| Compound | Method | Remark | Result |
|---|---|---|---|
| loss of one F atom from adsorbed Al(CH₃)F₂ to the Al/Ni-terminated NiAl(110) surface, leaving Al(CH₃)F* and F* | r²SCAN+rVV10//rev-vdW-DF2 | the same calculation in rev-vdW-DF2 missed its lab check | activation barrier from the adsorbed reactant 0.84 eV; energy of the transition state relative to the gas-phase reactant -1.20 eV |
| the reaction HCO* → CH* + O* on W(110) | RPBE//rev-vdW-DF2 | - | activation barrier from the adsorbed reactant 0.18 eV |
| decomposition of adsorbed RuO₃(OH) to adsorbed RuO₃ and adsorbed OH on the Ru(0001) surface | optB88-vdW//rev-vdW-DF2 | the same calculation in rev-vdW-DF2 missed its lab check | activation barrier from the adsorbed reactant 0.10 eV |
| CH₂NC* → CH₂* + CN* on Si-terminated IrSi(011) (b < a < c) | optB88-vdW//rev-vdW-DF2 | the same calculation in rev-vdW-DF2 missed its lab check | activation barrier from the adsorbed reactant 1.49 eV |
| Ti(CH₂)(CH₃)* → Ti(CH₃)* + CH₂* on Al-terminated Al₃Ti(110) | rev-vdW-DF2 | this method missed its lab check; the saddle has no imaginary mode on a rigid slab | activation barrier from the adsorbed reactant 0.99 eV |
| H loss from cyclo[CH₂CH₂CH₂CH₂CH₂CH]* to the surface, giving cyclo[CH₂CH₂CH₂CH₂CHCH]* + H*, on Rh(111) | RPBE//rev-vdW-DF2 | - | activation barrier from the adsorbed reactant 0.51 eV |
| loss of chlorine from SiClN(C(CH₃)(NCH₃))(CH₃)* to form SiN(C(CH₃)(NCH₃))(CH₃)* and Cl* on the Si-terminated (111) facet of CoSi₂ | rev-vdW-DF2 | this method missed its lab check | activation barrier from the adsorbed reactant 1.28 eV |
| dissociation of adsorbed CH₃ into adsorbed CH₂ and H on Mo/N-terminated β-Mo₂N(001) | RPBE//rev-vdW-DF2 | - | activation barrier from the adsorbed reactant 0.76 eV |